First-principles data

Calculations on CoNiRhAl in #119 with GGA-PBE (remark: doubtful: it includes the strain energy of another functional's geometry) yield a ΔHf of -0.33 eV atom⁻¹.
Calculations on HgZnSSe in #160 with MACE-MPA-0 (machine-learned potential) yield a ΔHf of -0.45 eV atom⁻¹.
Calculations on K₃NaFeCl₆ in #166 with r²SCAN yield a ΔHf of -1.85 eV atom⁻¹.
Calculations on GeInSbS4 in I-4m2 with GGA-PBE yield a ΔHf of -0.25 eV atom⁻¹.
With MACE-MPA-0 (machine-learned potential), we obtain for NbMnSi in #189 a ΔHf of -0.59 eV atom⁻¹.
With PBE+D3(BJ), we obtain for AlB₅N₄P₂ in #156 a ΔHf of -0.27 eV atom⁻¹.
Calculations on TiWGe in #189 with AM05 (remark: doubtful: it includes the strain energy of another functional's geometry) yield a ΔHf of -0.28 eV atom⁻¹.
With r²SCAN, we obtain for In₄NPAs₂ in #1 (P1-ordered, unlike-pair fraction 58%) a ΔHf of -0.19 eV atom⁻¹.
With GGA-PBEsol, we obtain for Pb3Nb2SnO9 in P4mm a ΔHf of -1.89 eV atom⁻¹.
With LDA, we obtain for GaAl2BN4 in P3m1 (remark: doubtful: it includes the strain energy of another functional's geometry) a ΔHf of -0.60 eV atom⁻¹.
With GGA-PBEsol, we obtain for Sr₂TiTaO₆ in #123 a ΔHf of -3.17 eV atom⁻¹.
With GGA-PBE, we obtain for K₄NiAu₆Ge₂ in #166 a ΔHf of -0.29 eV atom⁻¹.
Calculations on Ti₃NbSi₂Ge₂ in #47 with LDA yield a ΔHf of -0.51 eV atom⁻¹.
Calculations on Sr2SnPbO6 in I4/m with MACE-MPA-0 (machine-learned potential) yield a ΔHf of -2.11 eV atom⁻¹.
With GGA-PBE, we obtain for CrMoN₂ in #164 (P-3m1-ordered, unlike-pair fraction 62%) (remark: doubtful: the cells may differ in a second way, such as a distortion that only some of them made, so their differences needn't come from the stated change) a ΔHf of -0.44 eV atom⁻¹.
Calculations on ZrTa₈AlC₆ in #187 with MACE-MPA-0 (machine-learned potential) yield a ΔHf of -0.58 eV atom⁻¹.